DFT results

Formula & System & Theory & Remark & Result \\
\hline
Rh(100) with adsorbed Al(CH3)Cl2 & - & optB88-vdW//rev-vdW-DF2 & the same calculation in rev-vdW-DF2 missed its lab check; some starts fell apart, so it may be short-lived & Ead (negative = bound) -2.33 eV; formation energy (reference phases: Al(s), CH4(g), HCl(g), H2(g)) -4.11 eV \\
O3 on the bare (001) surface of anatase TiO2 & non-dissociative adsorption, θ = 0.78 nm⁻² & RPBE-D3//r²SCAN+rVV10 & the real surface's reconstruction is left out; the surface is metastable, as it has a lower form; at best metastable, as a reacted form is lower in r2SCAN+rVV10; a bond of the surface opens & energy of adsorption, negative when adsorption is favorable -0.67 eV \\
XeF2 adsorption on fluorinated rutile-phase SnO2(110) (4.7 F_t and 4.7 F_br per nm²) & non-dissociative adsorption, θ = 0.78 nm⁻² & RPBE-D3//r²SCAN+rVV10 & not checked against measurements; depends on the slab's thickness & energy of adsorption, negative when adsorption is favorable -0.24 eV \\
GaEt3 adsorbed on W(110), with half a layer of O in threefold hollows (2×1) & coverage 0.88 per nm², intact & vdW-DF2 & not checked against measurements & energy of adsorption, negative when adsorption is favorable -0.84 eV \\
HBr adsorbed on β-Si3N4(10-10) with 4.5 NH2 and 4.5 NH per nm² & coverage 0.76 per nm², intact & RPBE-D3//r²SCAN+rVV10 & not checked against measurements; at best metastable, as a reacted form is lower in r2SCAN+rVV10 & energy of adsorption, negative when adsorption is favorable -0.30 eV \\
TiF4(ads) on C54-TiSi2(111) (Si-term., 10.3 Cl/nm² preadsorbed) & periodic surface cell of 1.36 square nanometres & RPBE//rev-vdW-DF2 & the same calculation in rev-vdW-DF2 missed its lab check on clean surfaces; the surface itself rearranges; the layer rearranges into a lower form than its reference; may include a further rebuilding of the surface & Ead (negative = bound) 0.22 eV; coverage-induced change in adsorption energy from the clean surface (positive if weaker) 0.13 eV \\
Ti(OiPr)4 adsorbed on bare MgO(100) & non-dissociative adsorption, θ = 0.57 nm⁻² & ωB97M-V//r²SCAN+rVV10 & not checked against measurements & energy of adsorption, negative when adsorption is favorable -2.60 eV \\
dicobalt hexacarbonyl tert-butylacetylene adsorbed on amorphous Al2O3 with 7.2 F per nm² & non-dissociative adsorption, θ = 0.45 nm⁻² & r²SCAN+rVV10 & not checked against measurements; one small patch, and a learned potential made the glass; the surface is metastable, as it has a lower form & energy of adsorption, negative when adsorption is favorable -1.33 eV \\
C2H4/GaN(0001) with OH and H2O on the top-layer Ga atoms in a 3:1 ratio & non-dissociative adsorption, θ = 0.95 nm⁻² & HSE06-D3//r²SCAN+rVV10 & not checked against measurements; the slab has an unscreened polarization field; the surface is metastable, as it has a lower form & energy of adsorption, negative when adsorption is favorable -0.30 eV \\
Al(C2H5)3(ads) on (Al,Sc)-terminated Al3Sc(111) with C2H5(ads) already present at 5.2 nm⁻² & periodic surface cell of 1.16 square nanometres & r²SCAN+rVV10//rev-vdW-DF2 & the same calculation in rev-vdW-DF2 missed its lab check on clean surfaces & Ead (negative = bound) -0.69 eV \\
Ta(NMe2)5 adsorbed on fluorinated β-Ga2O3(010), with 2.9 terminal F and 8.7 bridging F per nm² & non-dissociative adsorption, θ = 0.73 nm⁻² & HSE06-D3//r²SCAN+rVV10 & not checked against measurements; partly dissociated, with a bond stretched by over 18%; the surface is metastable, as it has a lower form; a bond of the surface opens & energy of adsorption, negative when adsorption is favorable -2.81 eV \\
H2 adsorbed on Ir(111) precovered with 1.2 (Cp) per nm² & 1.61 nm² cell & optB88-vdW//rev-vdW-DF2 & the same calculation in rev-vdW-DF2 missed its lab check on clean surfaces & Ead (negative = bound) -0.11 eV \\
MoO2Cl2 adsorbed on bare rutile GeO2(110) & coverage 0.93 per nm², intact & HSE06-D3//r²SCAN+rVV10 & not checked against measurements; depends on the slab's thickness & energy of adsorption, negative when adsorption is favorable -1.73 eV \\
MoO2(acac)2 on Mo(321) with 16.2 B/nm² preadsorbed & 1.67 nm² cell, acac: acetylacetonate & r²SCAN+rVV10//rev-vdW-DF2 & the same calculation in rev-vdW-DF2 missed its lab check on clean surfaces & Ead (negative = bound) -4.85 eV \\
CH3 on CH2CHCH2-precovered Ru(0001) (2.9 CH2CHCH2/nm²) & periodic surface cell of 1.02 square nanometres & rev-vdW-DF2 & this method missed its lab check on clean surfaces & Ead (negative = bound) -2.33 eV; coverage-induced change in adsorption energy from the clean surface (positive if weaker) 0.16 eV \\
I adatom on the Si-terminated (110) surface of Mo5Si3 & - & RPBE//rev-vdW-DF2 & the same calculation in rev-vdW-DF2 missed its lab check & Ead (negative = bound) -2.47 eV; E_form using HI gas and H2 gas as references -1.43 eV \\
aniline adsorbed on fluorinated hexagonal La2O3(0001), with 15.0 F per nm² & coverage 0.83 per nm², intact & r²SCAN+rVV10 & not checked against measurements; one of several forms of this termination; the surface is metastable, as it has a lower form & energy of adsorption, negative when adsorption is favorable -1.21 eV \\
SiH2Cl2 adsorption complex on hydroxylated m-ZrO2(-111) (2.3 terminal OH/nm², 2.3 bridging OH/nm², 2.3 H2O/nm²) & non-dissociative adsorption, θ = 0.75 nm⁻² & ωB97M-V//r²SCAN+rVV10 & not checked against measurements; partly dissociated, with a bond stretched by over 18%; at best metastable, as a reacted form is lower in r2SCAN+rVV10; a bond of the surface opens & energy of adsorption, negative when adsorption is favorable -1.45 eV \\
SiH3CH3 adsorbed on Si-terminated PtSi(011) (axes b < a < c) precovered with 6.3 Cl per nm² & 1.58 nm² cell & rev-vdW-DF2 & this method missed its lab check on clean surfaces; the surface itself rearranges & Ead (negative = bound) -0.22 eV; coverage-induced change in adsorption energy from the clean surface (positive if weaker) 0.09 eV \\
NO adsorbate on Ni2Al3(10-11), Al-terminated & - & RPBE//rev-vdW-DF2 & the same calculation in rev-vdW-DF2 missed its lab check & Ead (negative = bound) -3.30 eV; formation energy relative to NH3(g), H2O(g) and H2(g) 0.79 eV \\
RuF4 adsorbed on C-precovered (7.4 nm⁻²) Al-terminated RuAl(100) & periodic surface cell of 1.07 square nanometres & RPBE//rev-vdW-DF2 & the same calculation in rev-vdW-DF2 missed its lab check on clean surfaces; the surface itself rearranges; the layer rearranges into a lower form than its reference; the search may have missed a lower arrangement of the layer & Ead (negative = bound) -6.56 eV; coverage-induced change in adsorption energy from the clean surface (positive if weaker) 0.58 eV \\
AlH3(N(CH3)3) adsorbed on Al-terminated θ-CuAl2(001) precovered with 1.1 hfac per nm² & 1.83 nm² cell, hfac: hexafluoroacetylacetonate & rev-vdW-DF2 & this method missed its lab check on clean surfaces & Ead (negative = bound) -1.94 eV \\
BCl3 adsorbate on a fluorinated wz-ZnO(0001) slab with 5.6 bridging F per nm² & non-dissociative adsorption, θ = 0.92 nm⁻² & r²SCAN+rVV10 & not checked against measurements; the slab has an unscreened polarization field; a bond of the surface opens & energy of adsorption, negative when adsorption is favorable -2.30 eV \\
GeH4 adsorbed on Si(100)-(2×1) with one NH2 and one H per dimer, all NH2 on the same side of the row & non-dissociative adsorption, θ = 0.85 nm⁻² & rev-vdW-DF2//r²SCAN+rVV10 & not checked against measurements & energy of adsorption, negative when adsorption is favorable -0.18 eV \\